With PBE+D3(BJ), we obtain for NbReS2Se2 (P3m1) a net moment of 0.05 μB per atom. With PBE, we obtain for CoPt2Cu (I-4m2) a net moment of 0.61 μB per atom. With r2SCAN, we obtain for TiReS2Se2 (P-6m2) a net moment of 0.16 μB per atom. With LDA (VWN), we obtain for 1T-VCl2 (remark: not the ground state) a net moment of 1.00 μB per atom. Calculations on ErNi4In intermetallic (F-43m) (constrained to the ErNi4Au lattice) with PBEsol (remark: doubtful: the run may have ended in a false, metastable or unconverged electronic or spin state) yield a net moment of 0.48 μB per atom. With PBE, we obtain for A15 V3Ga (Pm-3n) a net moment of 0.19 μB per atom. With revPBE, we obtain for B2 CoFe (Pm-3m) a net moment of 2.25 μB per atom. As measured, it has a saturation moment per atom of 2.4 μB (nearly complete atomic order). With PBEsol, we obtain for Nb4VS8 (niobium vanadium sulfide) (P6_3/mmc) a net moment of 0.12 μB per atom.